First-principles data

Calculations on Hf4InC2Bi in P-6m2, hexagonal with r²SCAN+rVV10 (remark: doubtful: it includes the strain energy of another functional's geometry) yield an energy of formation of -0.79 eV per atom. With DFT (r2SCAN), we obtain for AlGa2PS3 in Cm, monoclinic a volume of 21.5 Å³ per atom. Calculations on LiPbSeF in P4/nmm, tetragonal with DD-PBE0 yield a theoretical band gap of 2.23 eV. Calculations on Ga4Hf5 in P6_3/mcm, hexagonal with MACE-MPA-0 (machine-learned potential) yield an elastic constant C44 of 51.37 GPa, a Poisson's ratio (Hill average) of 0.277, a longitudinal speed of sound in a polycrystal of 4.043 km/s, a transverse speed of sound in a polycrystal of 2.246 km/s and an elastic Debye temperature of 280.3 K. Calculations on CaSe in R-3m, rhombohedral with MVS yield a mean electron mass of 0.39 electron masses. With DFT-PBEsol, we obtain for KTlInTiCl6 in R3 a theoretical band gap of 0.00 eV. With DFT-PBEsol, we obtain for Ni7RuSi8 in Cm, monoclinic an energy of formation of -0.59 eV per atom. With hybrid DFT (HSE06), we obtain for Ag2CdSnTeS2Se in Cm (+1.2% uniaxial strain along [010]) a volume of 27.9 Å³ per atom. Calculations on CoTi5 in Cmmm, orthorhombic with DFT (LDA) yield an energy of formation of -0.15 eV per atom. Calculations on TiAgAl3 in P3m1 (at 20 GPa) with hybrid DFT (HSE06) yield a density of states within about 0.2 eV of the Fermi level of 0.393 states/eV per atom. Calculations on C6H6Se4 in P2_1, monoclinic with HSE06+D3 yield a mean distance from the Se site to its first shell of neighbours of 1.865 Å. Calculations on C6H10S6 in C2, monoclinic (under 6 GPa) with RS-DDH yield a theoretical smallest direct gap of 2.784 eV. With DFT-PBEsol, we obtain for VSnF5 in Immm, orthorhombic (ferromagnetic) a bulk modulus of 77 GPa. With r²SCAN+D3(BJ), we obtain for Zr3Se5Te in R3, rhombohedral (-4.5% biaxial strain parallel to (0001)) a density of states within about 0.2 eV of the Fermi level of 0.112 states/eV per atom, an energy relative to the unstrained cell of 46.74 meV/atom and a mean in-plane stress, positive in tension of -6.450 GPa. Calculations on Ga2BeTe4 in I-4, tetragonal (+1% biaxial strain parallel to (001)) with GLLB-SC yield a mean electron mass of 0.48 electron masses. With HSEsol, we obtain for Zn3Pb3S2Se4 in Cm, monoclinic (keeping the Cd3Zn3S2Se4 lattice) a theoretical smallest direct gap of 2.010 eV. With PET-MAD-S 1.6 (machine-learned potential), we obtain for BaTeCl6 in C2 (remark: without LO-TO splitting) a top optical phonon of 299 cm⁻¹. With rev-vdW-DF2, we obtain for PN2Cl5 in P1, triclinic (remark: doubtful) a mean electron mass of 2.87 electron masses. With MS-PBEl, we obtain for Ru3PuC in Pm-3m, cubic an energy of formation of -0.07 eV per atom. Calculations on Al2In3P4Sb in R3m, rhombohedral with r²SCAN+D3(BJ) yield a mean electron mass of 0.12 electron masses. Calculations on Sc2Y2GaN5 in R-3m with hybrid DFT (HSE06) yield a volume of 12.2 Å³ per atom. Calculations on ZnCdMgTe3 in P6_3mc, hexagonal with DFT (r2SCAN) yield a volume of 32.5 Å³ per atom. With DFT-PBEsol, we obtain for beta′-MoO3 in P21/c (at 4.5 GPa) a hole mass (harmonic mean over directions) of 2.090 m_e. Calculations on SrCd2F6 in C2/m with vdW-DF3-opt1 (remark: doubtful: it includes the strain energy of another functional's geometry) yield an energy of formation of -2.80 eV per atom. Calculations on ScAgCr2O8 in I-4m2 (at 8 GPa) with DFT (r2SCAN) yield a mean electron mass of 1.34 electron masses. Calculations on CoTi3Cu4 in P4mm (+5.4% shear strain between [110] and [001]) with DFT-PBEsol yield a theoretical band gap of 0.00 eV. With Stillinger-Weber (force field), we obtain for HgZn2S2Te in Cm, monoclinic a lowest optical phonon at the zone centre (negative if imaginary) of 72.88 cm⁻¹. With hybrid DFT (HSE06), we obtain for Ti4Rh4Bi3As in P-43m an onset of strong absorption (10 per μm) of 2.181 eV, a reflectance at 589 nm of 46.87 %, a refractive index at 589 nm of 5.325, an extinction coefficient at 589 nm of 0.295 and an extinction coefficient at 193 nm of 2.356. Calculations on Pt7Ge in Fm-3m, cubic with PET-OMAD-S (machine-learned potential) yield a shear modulus (Hill average) of 50.13 GPa, a Young's modulus (Hill average) of 141.0 GPa, an elastic constant C11 of 293.8 GPa, an elastic constant C12 of 231.0 GPa, an elastic constant C44 of 68.60 GPa and a Poisson's ratio (Hill average) of 0.407. With PBEsol+DMFT, we obtain for TaMoAsBi in Imm2 a largest lasting moment of a d shell in the paramagnet of 0.210 μB, a largest instantaneous moment of a d shell of 1.769 μB and a mass enhancement of the quasiparticles of 1.104. With PET-OMat-S (machine-learned potential), we obtain for RuMo15 in Pm-3m, cubic a lowest optical phonon at the zone centre (negative if imaginary) of 103.0 cm⁻¹. Calculations on SnCdCu2S3Se in Cm, monoclinic (50% unlike-species pairs, Cm ordering) with PET-OMAD-S (machine-learned potential) yield an energy of formation of -0.35 eV per atom.